First-principles data

crystal  symmetry  theory  result
monoclinic MnPdBr₆  C2/m  r2SCAN+U+rVV10  effective mass of electrons in the [101̄] direction 0.38 m0; effective mass of electrons in the [101] direction 1.8 m0; conduction-band effective mass along b 2.0 m0
PrSmBr5  P21/m  r2SCAN+rVV10  conduction-band effective mass along b 0.82 m0; me* (14° from [101]) 3.5 m0; me* (15° from [101̄]) 13 m0
trigonal RbCrMo₂O₈  P3̄  r2SCAN+U  electron eff. mass (ab plane) 1.7 m0; c-axis electron effective mass 11 m0
orthorhombic ScTeCl  Pmmn  r2SCAN+rVV10  conduction-band effective mass along b 1.1 m0; electron effective mass along [100] 1.2 m0; c-axis electron effective mass 3.0 m0
monoclinic Li₃Cr₂PuS₆  C2/m  r2SCAN  me* (7° from [101]) 1.5 m0; conduction-band effective mass along b 1.9 m0; me* (6° from [101̄]) 2.6 m0
monoclinic MnPdO₄  C2/m  r2SCAN+U+rVV10  conduction-band effective mass along b 0.83 m0; effective electron mass at 15° to the ab-plane normal 0.87 m0; electron m* at 15° relative to the a axis 2.2 m0
Cu2CoMn3(PO4)6  P1  r2SCAN+U  me* at 3° from b 2.3 m0; effective mass of conduction electrons along a direction inclined 15° to the reciprocal lattice vector a* 8.6 m0; effective electron mass at 5° to the ab-plane normal 15 m0
monoclinic C₂H₄BrN₃  P2₁/c  r2SCAN+rVV10  electron m* at 19° relative to the a axis 5.1 m0; conduction-band effective mass along b 5.6 m0; effective electron mass at 19° to the ab-plane normal 30 m0
orthorhombic V₂SiO₄  Pnma  r2SCAN+U  c-axis electron effective mass 0.50 m0; conduction-band effective mass along b 0.51 m0; electron effective mass along [100] 0.52 m0
trigonal CoInTeO₆  P312  r2SCAN+U  electron eff. mass (ab plane) 0.35 m0; c-axis electron effective mass 0.32 m0
C5H9N3O2  P21/c  r2SCAN+rVV10  electron effective mass along [100] 1.0 m0; conduction-band effective mass along b 3.1 m0; electron effective mass perpendicular to the ab plane 33 m0
monoclinic V₂P₂O₇  C2/m  r2SCAN+U  me* (5° from [101̄]) 0.44 m0; conduction-band effective mass along b 0.72 m0; effective electron mass at 26° to the ab-plane normal 0.85 m0
triclinic KAg₂CeCl₈  P1̄  r2SCAN+rVV10  electron m* at 3° relative to the a axis 0.63 m0; me* (17° from [111]) 19 m0
monoclinic SrSnVO₅  C2/c  r2SCAN+U  conduction-band effective mass along b 2.1 m0; electron effective mass along [100] 5.0 m0
orthorhombic K₃Al₂(AsO₄)₃  Pna2₁  r2SCAN  electron effective mass along [100] 0.54 m0; c-axis electron effective mass 0.55 m0; conduction-band effective mass along b 0.55 m0
CrO2F2  P21/c  r2SCAN+rVV10  effective electron mass at 33° to the ab-plane normal 6.2 m0; electron m* at 33° relative to the a axis 7.2 m0; conduction-band effective mass along b 12 m0
tetragonal GdDyZn₂As₂O₂  P4mm  r2SCAN  electron eff. mass (ab plane) 0.30 m0; c-axis electron effective mass 1.2 m0
orthorhombic CsLiSO₄ (caesium lithium sulphate)  Pnma  r2SCAN  electron effective mass along [100] 0.43 m0; conduction-band effective mass along b 0.58 m0; c-axis electron effective mass 0.60 m0
VBr2·2H2O  C2/m  r2SCAN+U+rVV10  effective electron mass at 24° to the ab-plane normal 0.96 m0; effective mass of electrons in the [101̄] direction 1.4 m0; conduction-band effective mass along b 28 m0
trigonal ZnSnF₆ (zinc hexafluorostannate)  P3̄1c  r2SCAN  electron eff. mass (ab plane) 0.54 m0; c-axis electron effective mass 0.50 m0
triclinic Ra₂B₂O₅  P1̄  r2SCAN  me* at 4° from b 0.40 m0; electron mass transverse to that direction 0.46 m0
orthorhombic BaCa₂MgTe₄  Cmcm  r2SCAN+rVV10  electron effective mass along [100] 0.26 m0; conduction-band effective mass along b 0.52 m0; c-axis electron effective mass 0.63 m0
trigonal Hg₃SiO₂F₆  P3̄m1  r2SCAN+rVV10  electron eff. mass (ab plane) 0.54 m0; c-axis electron effective mass 1.1 m0
Sr5NpN5  C2  r2SCAN  conduction-band effective mass along b 0.64 m0; me* (10° from [101̄]) 3.1 m0; me* (17° from [101]) 14 m0
monoclinic PbMnInCl₅  C2/c  r2SCAN+U+rVV10  conduction-band effective mass along b 0.76 m0; effective electron mass at 17° to the ab-plane normal 0.99 m0; electron m* at 17° relative to the a axis 2.1 m0
monoclinic NaSnClF₂  P2₁/m  r2SCAN  conduction-band effective mass along b 0.54 m0; me* (22° from [101̄]) 0.80 m0; me* (8° from [101]) 2.6 m0
orthorhombic Ba₂SrCrN₄  Pmmn  r2SCAN  electron effective mass along [100] 0.48 m0; conduction-band effective mass along b 1.2 m0; c-axis electron effective mass 1.9 m0
triclinic Ac₂CdOsO₈  P1̄  r2SCAN  effective mass of conduction electrons along a direction inclined 4° to the reciprocal lattice vector a* 0.68 m0; me* (8° from [011]) 2.3 m0; me* (10° from [011̄]) 6.7 m0
orthorhombic RuBr₄ (ruthenium(IV) bromide)  Cmmm  r2SCAN+rVV10  electron effective mass along [100] 2.9 m0; c-axis electron effective mass 8.8 m0; conduction-band effective mass along b 15 m0
tetragonal Cs₄GeSe₄  P4₂/nmc  r2SCAN+rVV10  electron eff. mass (ab plane) 0.96 m0; c-axis electron effective mass 1.0 m0
orthorhombic Ca₂SnSe₃  Immm  r2SCAN+rVV10  conduction-band effective mass along b 0.063 m0; electron effective mass along [100] 1.2 m0; c-axis electron effective mass 1.9 m0
RaLaF5  C2/c  r2SCAN  electron mass 2° off the c-axis 18 m0